DFT results

AM05 run on B2 TiRu [Pm-3m, no. 221] finished: lattice parameter a = 3.042 Å; vs measured: a = 3.067 Å (B2)
HSE06 run on BaNiF₄ [Cmc2₁, no. 36], r2SCAN-D4 optimized structure (remark: on the structure from r²SCAN+D4) finished: electronic part of the relative permittivity (εel) = 2.40
LDA run on Heusler Ni₂NbAl finished: ΔEf = -0.47 eV per atom
revPBE+D3 run on K₂CuIn₃Se₆ [C2/c, no. 15] (remark: it relaxed far from the starting structure) finished: lattice parameter a = 11.426 Å, unit cell dimension b = 11.434 Å, unit-cell edge length c = 21.210 Å, β angle = 101.36 degrees